Simulation summary

- amorphous InGaZnO₄ generated with a cooling rate of 3 K/ps, In atom (neighbours O at 2.05, 2.11, 2.13, 2.17, 2.42 and 2.43 Å; nearest metal Ga at 3.10 Å; 5.82 Å from the defect) at an O vacancy holding one H (charge 0; as H on metal; the missing O was bonded to 2 In, 1 Ga and 1 Zn; nearest metals Zn at 1.9 Å, Ga at 1.9 Å, In at 2.0 Å, In at 2.4 Å and Zn at 3.2 Å): HSE06 on r2SCAN geometries (remark: not checked against measurements; a learned potential made the glass; it may ionize in a larger cell; this method's Ga and In couplings were 30 to 70% too small in two measured radicals; the isotropic part lacks core polarization; this form is never the stable one in HSE06) Fermi contact term for ¹¹⁵In 57.7 MHz, weakest principal hyperfine coupling to the indium-115 nucleus 54.3 MHz, A_mid(¹¹⁵In) (hyperfine principal value of intermediate magnitude) 54.8 MHz, principal hyperfine parameter Aii of ¹¹⁵In (largest in magnitude) 63.9 MHz